DFT results

| Compound | Symmetry | Functional | Remark | Intrinsic σ/τ along the most conductive axis at 300 K [×10¹⁸ per Ω m s] | Intrinsic σ/τ along the most conductive axis at 600 K [×10¹⁸ per Ω m s] | Intrinsic σ/τ along the most conductive axis at 900 K [×10¹⁸ per Ω m s] | σ/τ (no doping, second principal direction, T = 300 K) [×10¹⁸ per Ω m s] | σ/τ (no doping, second principal direction, T = 600 K) [×10¹⁸ per Ω m s] | σ/τ (no doping, second principal direction, T = 900 K) [×10¹⁸ per Ω m s] |
|---|---|---|---|---|---|---|---|---|---|
| Sr$_{2}$Ca$_{3}$Sb$_{4}$ | P2$_{1}$/c | r²SCAN + SOC | The undoped crystal's own electrons and holes change the coefficient by 10 μV/K or more up to 10¹⁸ per cm³ at 300 K, up to 10²⁰ at 600 K and up to 10²⁰ at 900 K, and the second set's often at heavier doping and lower temperature too. Those values, of which some even have their sign reversed, hang on the gap, and on giving electrons and holes the same relaxation time. r2SCAN usually makes a gap too narrow. HSE06 gives these bands a gap of 0.52 eV | 0.044 | 1.7 | 6.5 | 0.033 | 1.2 | 4.9 |